First-principles data

formula & space group & system & method & remark & result \\
\hline
H3PO4-assisted Si-N hydrolysis step in aqueous etching of SiCN (modeled by the Si(NH2)3-NHSi(CH3)3 cluster) & - & associative pathway, 3 additional explicit waters, etchant concentration 1 mol/L & ωB97M-V/SMD//B3LYP-D4 & this method missed its lab check; the vibrations don't confirm a saddle; probably overstates the barrier, as another protonated group would leave first; ωB97M-V's Si-N barriers are far below those from measured etch rates & gas-phase electronic part of the Gibbs energy barrier at 25 °C 76.3 kJ/mol; continuum solvation part of the Gibbs energy barrier at 25 °C 18.8 kJ/mol; zero-point part of the Gibbs energy barrier at 25 °C -8.0 kJ/mol; thermal enthalpy part of the Gibbs energy barrier at 25 °C -0.2 kJ/mol; entropic (-TΔS) part of the Gibbs energy barrier at 25 °C -1.1 kJ/mol \\
NiAl(110) (clean surface) & - & C atom (bonded to O and Co, and to Ni of the surface; one of 2 alike) of intact adsorbed CoCp(CO)2, surface concentration Γ = 1.08 nm⁻² & RPBE ΔSCF on r2SCAN+rVV10 geometries & its lab check passed, but had no case like this & core-level C 1s binding energy (from the Fermi level, calibrated to one measured line) 285.63 eV \\
BN (boron nitride) & No. 216 & complex formed by an oxygen dopant on a nitrogen site and a carbon dopant on a nitrogen site, minimum-energy configuration at every charge state & HSE & not checked against measurements & lowest principal value of the elastic dipole (positive if it expands the crystal) (charge +1, Fermi level at the valence band top) 3.0 eV; middle principal value of the elastic dipole (positive if it expands the crystal) (charge +1, Fermi level at the valence band top) 7.4 eV; highest principal value of the elastic dipole (positive if it expands the crystal) (charge +1, Fermi level at the valence band top) 8.5 eV \\
gas-phase dissociative electron attachment e⁻ + CH2NMe2 → CH3N(CH)CH3 + H⁻ & - & parent molecule: dimethylaminomethyl radical & PBE0-D3(BJ)//ωB97X-D3(BJ) & not checked against measurements & thermochemical threshold energy at 0 K 2.55 eV \\
(10-14) facet of MgCl2 & - & top Mg atom (originally bonded to 5 Cl) carrying 1 NMe2 (the surface has 1 Cl fewer), surface unit cell of 1.56 nm² & r2SCAN+rVV10 & - & Bader charge of the Mg atom 1.73 e; total Bader charge of the ligands -0.83 e; outward displacement of the Mg atom 0.14 Å; length of the Mg atom's shortest bond to the surface 2.43 Å; number of the Mg atom's remaining bonds to the surface 4 \\
hydrogen interstitial in a-InGaZnO4 & - & number of atoms: 168, sample index: 8 & r2SCAN + transition-state theory & a learned potential made the glass; the activation energy is too high, to judge by measurements; corrected for the glass's own relaxation & log10 of the defect's diffusivity in cm²/s (charge +1, at 100 °C) -18.9; log10 of the defect's diffusivity in cm²/s (charge +1, at 200 °C) -15.5; log10 of the defect's diffusivity in cm²/s (charge +1, at 300 °C) -13.2; log10 of the defect's diffusivity in cm²/s (charge +1, at 400 °C) -11.6 \\
Ir3Si & No. 140 & after r2SCAN structural relaxation & r2SCAN with spin–orbit coupling & - & mean Fermi velocity 2.37 ×10⁵ m/s \\
polar orthorhombic (Pca21) HfO2 with Sc on 3.12% of the cation sites and Nb on 3.12% of the cation sites & - & fully relaxed at zero stress, one Hf30ScNbO64 special quasirandom structure, uniform switching path that exchanges the polar and spacer layers & r2SCAN+rVV10 & - & mean travel of the anions relative to the cations 0.570 Å; effective charge of an anion over its travel -1.95 e \\
HfC (hafnium monocarbide) & No. 225 & copper diffusing by the vacancy mechanism, occupying the Hf lattice site, associated with a missing Hf atom & optB86b-vdW on r2SCAN geometries & not checked against measurements & solute-vacancy binding energy (positive if they attract) 2.90 eV \\
rutile stannic oxide & - & gallium dopant on a tin site & r2SCAN with HSE06 band edges + a polaron self-interaction correction & the host's gap may be too narrow; the carriers probably lie mostly on the host's atoms; this method missed its lab check & transition level above valence band (0/-1) 0.95 eV; transition level below conduction band (0/-1) 1.90 eV \\
Ru & Fm-3m & Mg on Ru's site at the intrinsic stacking fault on (111) & RPBE on rescaled r2SCAN geometries (VASP) & not checked against measurements; the reference site may not be converged & segregation energy (on the site nearest the fault plane, negative if bound) 0.409 eV; segregation energy (on the lowest site near the fault, negative if bound) -0.105 eV \\
the gas-phase reaction NBr3 → NBr2 + Br & - & - & PBE0-D3(BJ) & - & N-Br distance to the leaving ligand in the reactant 1.905 Å; total Wiberg-Mayer bond order to the leaving ligand 0.97; relaxed force constant of the bond that breaks 207 N/m; Bader charge on the leaving ligand in the reactant 0.17 e; electronic dissociation energy to unrelaxed fragments 130 kJ/mol \\
amorphous oxide of Ga and Zn in the atomic ratio 5:1 & - & Ga atom (bonded to 4 O at 1.81 to 1.88 Å), quenched, defect-free, sample ID 1 & HSE06 on r2SCAN geometries & such values missed their lab check; a learned potential made the glass & quadrupole coupling C_Q of ⁷¹Ga -10.9 MHz \\
splitting of the germanium–hydrogen bond of GeH(SiH3)2–H (a cluster mimicking SiGe) by solvent water & - & 3 additional explicit water molecules, pure water, direct pathway without an adduct & LC-ωPBE-D3(BJ)/SMD//B3LYP-D4 & this method missed its lab check; ωB97M-V's barriers for Ge and SiGe are far above those from measured etch rates & Gibbs energy barrier at 25 °C (largest rise from the reactants or any minimum reached first) 189.1 kJ/mol; log10 of the Eyring rate per bond in s⁻¹ (25 °C, in pure water) -20.3 \\
TaSi2 & P6222 & Mo migration by the vacancy mechanism, on Ta's site, paired with a vacancy of Ta & RPBE on r2SCAN geometries & the same calculation in r2SCAN missed its lab check; an upper bound; a lower path may be missing & activation energy of diffusion at a fixed vacancy concentration 5.29 eV \\
the gas-phase reaction Al(N(CH3)2)F2 → Al(N(CH3)2)F + F & - & - & r2SCAN-D4//PBE0-D3(BJ) & not checked against measurements & reaction enthalpy at 298 K 640.5 kJ/mol \\
reaction Mo(N(CH3)2)* → Mo* + N(CH3)2* on Mo/N-terminated β-Mo2N(001) & - & - & rev-vdW-DF2 & this method missed its lab check & activation barrier from the adsorbed reactant 0.80 eV \\
cyclo[CH2CH2CH2CHCH]* → cyclo[CH2CH2CHCHCH]* + H* on Ir(111) & - & - & harmonic transition-state theory on rev-vdW-DF2 & this method missed its lab check on barriers & log10 of the forward rate constant in s⁻¹ (200 °C) 9.0; log10 of the forward rate constant in s⁻¹ (300 °C) 9.8; log10 of the forward rate constant in s⁻¹ (400 °C) 10.4; log10 of the backward rate constant in s⁻¹ (300 °C, per site at unit coverages) 6.7; log10 of the reaction probability per collision from the gas (300 °C) 0.0 \\
an O vacancy near the interface of amorphous La2O3 on amorphous SiO2 & - & 1.8 Å into the amorphous La2O3 from interface 1, total charge 0, reaction: the O vacancy + H2 → 2 H on its cations & HISS & one path at one site in one model; a lower spin state wasn't relaxed; not checked against measurements & energy of the transition state relative to the neutral site alone and H2 in the gas 0.47 eV \\
gas-phase dissociative electron attachment e⁻ + Hf(NMe2)4 → Hf(NMe2)3⁻ + NMe2 & - & - & B2GP-PLYP-D3(BJ)//ωB97X-D3(BJ) & not checked against measurements & thermochemical threshold energy at 0 K 3.98 eV \\
I/CoSi2(110) adlayer system with atomic I on the mixed Co/Si termination & - & 1.21 nm² surface supercell & r2SCAN+rVV10//rev-vdW-DF2 & not checked against measurements & mean formation energy per adsorbate (5.8 per nm², against I2(g)) -1.67 eV; mean formation energy per adsorbate (6.6 per nm², against I2(g)) -1.58 eV; mean formation energy per adsorbate (7.4 per nm², against I2(g)) -1.49 eV \\
Si (silicon) & No. 227 & ordered alloy with Al substituting for 1 of 16 Si atoms, electrically neutral F-43m cell of Si15Al, tensile test along [111], fully relaxed apart from the imposed strain & HSE06 on r2SCAN geometries & not checked against measurements; a rough estimate, from a coarse k-mesh; earlier instabilities weren't tested & ideal tensile strength (estimated at r2SCAN's peak strain) 21.0 GPa \\
CuAl & C2/m & interstitial Cu, cell with β = 125° & GGA-PBEsol & not checked against measurements & effective formation energy (stoichiometric crystal at 300 °C) 0.54 eV \\
reaction Mo(N(CH3)2)4(g) → Mo(s) + 2 HN(CH3)2(g) + 2 CH3NCH2(g) & - & - & ωB97M(2) with measured sublimation enthalpies & the same calculation in ωB97M-V missed its lab check & reaction enthalpy at 298 K 0.18 eV \\
ZnO:Mo (P63mc, [Mo] = 2.6×10²¹ cm⁻³, 6.25% of Zn sites) & - & without spin-orbit coupling, periodic arrangement of neutral dopant atoms, undoped bulk r2SCAN cell dimensions & LAK on r2SCAN geometries & not checked against measurements & calculated mean energy of the majority-spin impurity band in the gap (above the valence band edge) 1.20 eV; calculated bottom of the majority-spin impurity band in the gap (above the valence band edge) 1.12 eV; calculated top of the majority-spin impurity band in the gap (above the valence band edge) 1.31 eV; filling of the majority-spin impurity band in the gap 100 %; share on Mo of the majority-spin impurity band in the gap 73 %; share on Mo's neighbors of the majority-spin impurity band in the gap 17 % \\
Mo(110)/m-HfO2(010)/Mo(110) MIM structure with 5.6 added oxygen atoms per nm² & - & Hf atom (bonded to 6 O at 2.02 to 2.19 Å and 1 Mo at 3.65 Å; 2.0 Å from the defect's centre; 3.1 Å into the monoclinic HfO2(010) from the electrode's outer plane) at an O vacancy (1.9 Å into the monoclinic HfO2(010) from the electrode's outer plane) in a stack & r2SCAN ΔSCF & atoms' shifts narrowly missed their lab check; one small model of the interface; the frozen core made Hf's shifts 21% too large in test molecules & core-level Hf 4f binding-energy shift (relative to the same atom without the defect) -0.13 eV \\
In-doped anatase TiO2 with 4 In substituting for Ti and 2 oxygen vacancies per 8 formula units & - & most stable of the configurations tested, unstressed C2/m structure & DD-PBE0 on r2SCAN+rVV10 geometries & not checked against measurements; the anatase cell is partly reconstructed & calculated band gap 5.4 eV \\
zinc blende Al0.75Sc0.25N with Be on 12.5% of the cation sites and compensating vacancies on 4.17% of the N sites & - & stress-free, one quasi-random Al30Sc12Be6N46 cell & r2SCAN+rVV10 & - & effective coordination number of Al 3.9; mean bond length of Al 1.897 Å; effective coordination number of Sc 3.9; mean bond length of Sc 2.066 Å; effective coordination number of Be 3.1; mean bond length of Be 1.720 Å \\
amorphous oxide with a metal composition of In:Ga:Zn = 2:2:1 & - & O atom (bonded to 1 In and 2 Ga; 2.03 Å from the defect) at interstitial H (charge +1; as a hydroxyl; nearest metals Ga at 2.4 Å, Zn at 2.6 Å, In at 2.7 Å, Ga at 2.8 Å and In at 2.9 Å) & LAK on r2SCAN geometries & such values missed their lab check; a learned potential made the glass & quadrupole coupling C_Q of ¹⁷O -4.65 MHz \\
gaseous cod & - & cod: 1,5-cyclooctadiene & PBE0-D3(BJ) & - & dipole moment 0.24 D; HOMO energy -6.86 eV; calculated HOMO-LUMO gap 6.66 eV; zero-point energy 474.7 kJ/mol; standard entropy at 298 K 349 J/(mol K) \\
Cr adatom on free-standing 1H-WS2 monolayer with a W monovacancy & - & at its adsorption site & r2SCAN+rVV10 & this method missed its lab check & distance from the sheet's mid-plane 0.00 Å \\
baddeleyite (zirconium oxide) & - & complex formed by a hydrogen interstitial defect and a silicon dopant on a zirconium site, charge -1, C1 symmetry, local vibrational mode: the highest of 6, mainly a stretch of Si-H & r²SCAN & - & isotope shift of the harmonic wavenumber (D in place of the defect's H) -758.4 cm-1; harmonic H/D wavenumber ratio (D in place of the defect's H) 1.391; isotope shift of the harmonic wavenumber (³⁰Si in place of ²⁸Si at the defect's Si) -2.9 cm-1 \\